DFT results

crystal; case; functional; remark; thermodynamically stable charge state over the entire 4H-SiC band gap [e]
C in place of Si close to the boundary between the SiO₂ film and the 4H-SiC(11̄00) substrate; 4-fold C-coordinated site in 4H-SiC, 2.8 Å away from interface 1; r²SCAN; "one site in one model; shallow levels aren't counted"; 0.00